First-principles data

Crystal & Method & Remark & Result \\
\hline
film of osmium diantimonide (010) on zinc silicon nitride (100) & r²SCAN+rVV10 & - & work of separation 1.51 J/m2; shortest interfacial contact distance 2.07 angstrom; dipole potential step across the interface 0.286 eV \\
R-3m NaN3(01-12) on I4/mmm Bi2O2Se(101) & r²SCAN+rVV10 with HSE06 band edges & - & valence band discontinuity ΔE$_v$ (positive if higher in NaN$_3$) -1.24 eV; conduction band discontinuity ΔE$_c$ (positive if higher in NaN$_3$) 3.05 eV \\
film of barium hexafluoronickelate(IV) (11-20) on SrNiF$_6$(11-20) & r²SCAN+rVV10 & - & work of separation 0.802 J/m2; shortest interfacial contact distance 2.68 angstrom; dipole potential step across the interface -0.262 eV \\
P63/mmc Ru(0001) on P42/mnm MgSb2O6(101) & r²SCAN+rVV10 & this method failed a lab check: work of separation & work of separation 1.50 J/m2 \\